Computed values

At the r²SCAN+rVV10 level, GaAl4As5 (I-4) shows a volume of 22.7 Å³/atom.
Measurements on GaN (F-43m) find a band gap of 3.28 eV (zincblende). According to DD-r²SCANH with spin-orbit coupling, zinc-blende GaN has a calculated Eg of 3.43 eV.
According to r2SCAN, CuNi8F24 (P1) (remark: the magnetic order is undecided) has a net magnetic moment μ of 0.15 μ_B/atom.
According to perturbation theory (r²SCAN), ScGeSbTe4 (Pnma) (temperature: 900, bands: hse06, carriers: holes, doping: 19) has a high-frequency dielectric constant used as input to AMSET of 22.7.
At the HSE06 level, BeAlON (R3m) shows a calculated smallest direct band-gap energy Eg,dir of 5.70 eV, a density of 3.08 g/cc and an E_hull (compound itself excluded from the hull) of 192 meV atom⁻¹.
According to r2SCAN, the (10-17) surface of Sr2N (R-3m) has a surface energy σ of 0.45 J m-2.
At the r²SCAN+U level, TiW18O38 (P3) shows an elastic shear modulus of 135 GPa and a Young's modulus (Y) of 340 GPa.
At the r2SCAN level, Sc3Se4 (C2/m) shows an elastic shear modulus of 42 GPa and a Young's modulus (Y) of 101 GPa.
At the B3LYP level, NaScTi15O32 (Pmm2) shows an electronic contribution to the dielectric constant of 3.73, a frequency of the softest optical mode at the Brillouin-zone center of 18 cm^-1 and a highest Γ-point phonon frequency including LO–TO splitting of 892 cm^-1.
According to perturbation theory (r²SCAN), ordered GaSb0.5P0.5 (I-42d) (temperature: 600, bands: hse06, carriers: electrons, doping: 19) has a high-frequency dielectric constant used as input to AMSET of 12.1.
At the r2SCAN level, ZrOSe (P213) shows an elastic shear modulus of 55 GPa and a Young's modulus (Y) of 145 GPa.
At the r²SCAN, of the electrons alone, at long wavelengths level, Hf2TeO6 (P21/c) shows an optical anisotropy Δn of 0.084 and an optical index n of 2.186.
As measured, AlN (P63mc) has a thermal conductivity of 180 W/(m K) (substrate ceramic). According to r²SCAN+rVV10, wurtzite AlN (P63mc) (temperature: 300, grain: 20) has a c-axis lattice thermal conductivity at 300 K from the Boltzmann transport equation with r2SCAN of 320.52 W/mK.
At the r2SCAN level, TcGe (P213) shows an elastic shear modulus of 92 GPa and a Young's modulus (Y) of 240 GPa.
At the r²SCAN+rVV10 level, RbInAs4 (C2) shows a net magnetic moment μ of 0.00 μ_B/atom.
At the r2SCAN level, NaBaN (P213) shows a bulk modulus K of 43 GPa.